First-principles data

scheelite-type GdLiF$_{4}$ | DFT (r2SCAN) | cohesive energy: 5.50 eV/atom
USi$_{3}$ [No. 221] | r2SCAN+rVV10 | cohesive energy: 5.43 eV/atom
SrO$_{2}$H$_{2}$ [No. 62], r²SCAN-relaxed geometry | RPA | cohesive energy: 4.20 eV/atom
Pb$_{2}$O$_{3}$ [No. 14] | DFT (r2SCAN) | cohesive energy: 3.90 eV/atom
B1 SrS, r2SCAN+rVV10 optimized structure | RPA | cohesive energy: 4.62 eV/atom [experiment: cohesive energy = 218.4 kcal/mol (experimental atomization energy per formula unit)]
Au$_{3}$Y [No. 59] | r2SCAN+rVV10 | cohesive energy: 4.70 eV/atom
chalcopyrite AlCuS$_{2}$ | r2SCAN+rVV10 | cohesive energy: 4.48 eV/atom
Cu$_{2}$Sc [No. 139] | r2SCAN+rVV10 | cohesive energy: 4.40 eV/atom